According to HSE, LuScGe₂O₇ (C2, #5) has a crystallographic density D_x of 5.556 g/cc, a ⟨d_NN⟩ of 1.818 Å, a unit-cell parameter a of 6.722 Å, a lattice parameter b of 8.839 Å, a length of lattice vector c of 4.909 Å and a cell angle beta (conventional cell) of 102.1 °. According to PBEsol+U, cubic BaTiO3 (Pm-3m) has a calculated bandgap of 2.30 eV. Measurements on it find a band gap of 3.41 eV (thermal gap from high-temperature equilibrium conductivity (above 600 C), conductivity minimum vs PO2).